Calculated properties

According to HSE06 hybrid DFT, ordered Sn0.5Si0.375Ge0.125O2 (Imm2, No. 44) (remark: doubtful: it includes the strain energy of another functional's geometry) has an energy of mixing from SnGeO4 and SnSiO4 in the Immm structure of -5.301 meV/atom.